DFT results

| Compound | Symmetry | Case | Functional | Remark | Result |
|---|---|---|---|---|---|
| InZn$_{2}$La$_{2}$ | P4/mbm, tetragonal | (100)-oriented surface, d$_{slab}$ = 10.8 Å | PBEsol | - | near-Fermi-level density of states (DOS, window half-width ≈ 0.2 eV) 0.833 states/eV per atom |
| RuPtNiAl3 | P4mm | - | r²SCAN+rVV10 | - | near-Fermi-level density of states (DOS, window half-width ≈ 0.2 eV) 0.272 states/eV per atom |
| Sn$_{2}$Ni$_{3}$CuSb | Cm, monoclinic | - | HSE06 | - | near-Fermi-level density of states (DOS, window half-width ≈ 0.2 eV) 0.318 states/eV per atom |
| Sc$_{7}$Y$_{3}$ | C2/m, monoclinic | (010)-oriented surface, d$_{slab}$ = 9.4 Å | r²SCAN+rVV10 | - | near-Fermi-level density of states (DOS, window half-width ≈ 0.2 eV) 2.439 states/eV per atom |
| CuAgMg$_{4}$ | I422, tetragonal | (100)-oriented surface, d$_{slab}$ = 13.0 Å | LDA | - | near-Fermi-level density of states (DOS, window half-width ≈ 0.2 eV) 0.451 states/eV per atom |
| AlAg$_{2}$ | C2/m, monoclinic | - | r2SCAN | - | near-Fermi-level density of states (DOS, window half-width ≈ 0.2 eV) 0.265 states/eV per atom |
| titanium trialuminide | - | thin film exposing the (111) face, ~11 Å thick, outermost Al replaced by Pt | HSE06 | - | near-Fermi-level density of states (DOS, window half-width ≈ 0.2 eV) 0.482 states/eV per atom |
| In$_{4}$ScY$_{3}$ | - | thin film exposing the (110) face, ~10 Å thick, outermost In replaced by Ga | LDA | - | near-Fermi-level density of states (DOS, window half-width ≈ 0.2 eV) 0.812 states/eV per atom |
| Cr$_{8}$Mo | - | thin film exposing the (101) face, parent-cubic {310} orientation, thickness of about 8 Å, with replacement of the outermost chromium by vanadium | r2SCAN | - | near-Fermi-level density of states (DOS, window half-width ≈ 0.2 eV) 0.810 states/eV per atom |
| Sc5Ru4Au | P4/mmm | (101) surface, 9.4 Å film | PBEsol | - | near-Fermi-level density of states (DOS, window half-width ≈ 0.2 eV) 0.788 states/eV per atom |
| Ti$_{2}$NbC$_{3}$ | P-3m1, trigonal | (10-10)-oriented surface, d$_{slab}$ = 5.3 Å | rev-vdW-DF2 | - | near-Fermi-level density of states (DOS, window half-width ≈ 0.2 eV) 0.338 states/eV per atom |
| hexagonal tantalum diboride | - | (10-11)-oriented surface, d$_{slab}$ = 16.6 Å | HSE06 | - | near-Fermi-level density of states (DOS, window half-width ≈ 0.2 eV) 0.221 states/eV per atom |
| AlCoTi | I4mm, tetragonal | (100)-oriented surface, d$_{slab}$ = 4.2 Å | PBEsol | - | near-Fermi-level density of states (DOS, window half-width ≈ 0.2 eV) 0.955 states/eV per atom; spin polarisation in the vicinity of the Fermi level -16.27 %; max. atomic spin moment m$_{s}$ 0.937 μB |
| ZnPdLa$_{2}$ | P2$_{1}$/m, monoclinic | - | MS-PBEl | - | near-Fermi-level density of states (DOS, window half-width ≈ 0.2 eV) 0.865 states/eV per atom |
| Sc3AsTe | P21/m | (010) surface, 7.9 Å film | r²SCAN+rVV10 | - | near-Fermi-level density of states (DOS, window half-width ≈ 0.2 eV) 0.861 states/eV per atom |
| LaAg4Al2 | I4/mmm | (100) surface, 3.5 Å film | HSE06 | doubtful | near-Fermi-level density of states (DOS, window half-width ≈ 0.2 eV) 0.485 states/eV per atom |
| In$_{2}$AuPd | P4/mmm, tetragonal | (110)-oriented surface, d$_{slab}$ = 9.4 Å | HSE12 | - | near-Fermi-level density of states (DOS, window half-width ≈ 0.2 eV) 0.273 states/eV per atom |
| Ni$_{5}$Fe$_{2}$ | C2/c, monoclinic | (100)-oriented surface, d$_{slab}$ = 10.9 Å | LDA | - | near-Fermi-level density of states (DOS, window half-width ≈ 0.2 eV) 1.136 states/eV per atom; spin polarisation in the vicinity of the Fermi level -61.82 %; max. atomic spin moment m$_{s}$ 2.743 μB |
| IrCaP | I4$_{1}$md, tetragonal | (100)-oriented surface, d$_{slab}$ = 8.3 Å | r2SCAN | - | near-Fermi-level density of states (DOS, window half-width ≈ 0.2 eV) 0.428 states/eV per atom |
| Hf6CuAs2 | P-62m | - | HSE06 | - | near-Fermi-level density of states (DOS, window half-width ≈ 0.2 eV) 0.548 states/eV per atom |
| AgTa$_{2}$F$_{12}$ | P-1, triclinic | 2D form, thickness of 2 layers | SOGGA | - | near-Fermi-level density of states (DOS, window half-width ≈ 0.2 eV) 0.375 states/eV per atom |
| Ge$_{4}$C | - | thin film exposing the (11-20) face, slab thickness ca. 7 Å, Miller indices {110} referred to the underlying cubic lattice | LDA | - | near-Fermi-level density of states (DOS, window half-width ≈ 0.2 eV) 0.370 states/eV per atom |
| titanium digermanide | P6$_{2}$22, hexagonal | - | r2SCAN | - | near-Fermi-level density of states (DOS, window half-width ≈ 0.2 eV) 0.431 states/eV per atom |
| CuRu$_{2}$O$_{6}$ | P4$_{2}$/mnm, tetragonal | (100)-oriented surface, d$_{slab}$ = 6.7 Å | PBEsol | - | near-Fermi-level density of states (DOS, window half-width ≈ 0.2 eV) 0.687 states/eV per atom |